Calculated properties

interface of SiO<sub>2</sub> on Si<sub>0.5</sub>Ge<sub>0.5</sub>(001) (strained to match Si) with a nearby Si dangling bond whose three back bonds go to Ge, O and Si, at a depth of 0.7 Å in the Si<sub>0.5</sub>Ge<sub>0.5</sub> from interface 2 by TASK (remark: one site in one model; shallow levels aren't counted) -> stable charge state across the Si<sub>0.5</sub>Ge<sub>0.5</sub> band gap 0.00 e
interstitial H near the interface of HfO2/SiO2 on Si0.5Ge0.5(001) strained to Si, 3.0 Å into the amorphous SiO2 from interface 2, the first interface of SiO2 with HfO2, bonded to 1 O at charge +1, bonded to 1 Si at charge -1 by TASK (remark: one site in one model; shallow levels aren't counted) -> stable charge state across the Si<sub>0.5</sub>Ge<sub>0.5</sub> band gap -1 e